- HfO2 (P-3m1), neutral O vacancy, 27-atom cell, O-rich: GGA-PBE (remark: doubtful: it includes the strain energy of another functional's geometry) E<sub>f</sub> 6.90 eV
- AlGa5Se6, neutral Se-on-Ga antisite (site 3 of 3) in a sheet, 36-atom cell, from the pure elements: GGA-PBE E<sub>f</sub> 2.63 eV
- SnGe<sub>4</sub>SeTe<sub>4</sub> (Cm), neutral Se-on-Te antisite (Se<sub>Te</sub>) (site 2 of 4), relative to the pure elements, supercell of 30 atoms: r2SCAN+rVV10 (remark: doubtful: it includes the strain energy of another functional's geometry) E<sub>f</sub> -0.07 eV
- Zn<sub>2</sub>GaAl<sub>3</sub>O<sub>8</sub> (Cm), neutral Zn monovacancy (V<sub>Zn</sub>) (site 2 of 2), relative to the pure elements, supercell of 28 atoms: r2SCAN meta-GGA (remark: doubtful: it includes the strain energy of another functional's geometry) E<sub>f</sub> 6.16 eV
- TaNbO5 (Pm), neutral Nb vacancy, 28-atom cell, from the pure elements: DFT-LDA E<sub>f</sub> 16.24 eV
- 4H-barium manganese trioxide, neutral Ba monovacancy (V<sub>Ba</sub>) (site 1 of 2), relative to the pure elements, supercell of 40 atoms: GGA-PBEsol (remark: not the ground state) E<sub>f</sub> 7.74 eV
- La<sub>3</sub>YO<sub>6</sub> (P3m1), neutral O interstitial (O<sub>i</sub>), relative to the pure elements, supercell of 30 atoms: GGA-PBE E<sub>f</sub> 0.45 eV
- beta-trisilicon tetranitride, neutral Si interstitial (Si<sub>i</sub>), 28-atom simulation cell, Si-rich chemical potentials: DFT-LDA (remark: doubtful: it includes the strain energy of another functional's geometry) E<sub>f</sub> 5.94 eV
- 1T-platinum ditelluride, neutral Te monovacancy (V<sub>Te</sub>), 27-atom simulation cell, Te-rich chemical potentials: PET-OMat-S (machine-learned potential) (remark: doubtful: it includes the strain energy of another functional's geometry) E<sub>f</sub> 1.56 eV
- GaS, neutral S vacancy in a sheet, 36-atom cell, Ga-rich: GGA-PBE E<sub>f</sub> 1.43 eV
- cubic perovskite BaMoO<sub>3</sub>, neutral Ba-on-Mo antisite (Ba<sub>Mo</sub>), relative to the pure elements, supercell of 35 atoms: PET-MAD-S 1.6 (machine-learned potential) E<sub>f</sub> 1.37 eV
- KNaI2 (R-3m), neutral K-on-Na antisite, 28-atom cell, from the pure elements: GGA-PBE (remark: doubtful: it includes the strain energy of another functional's geometry) E<sub>f</sub> -0.25 eV